Simulation summary

We ran DFT-HSE06 on KTe3O6F (space group R-3) and found that its calculated widest gap near the Fermi level is 4.534 eV and its calculated gap between filled and empty levels is 4.534 eV.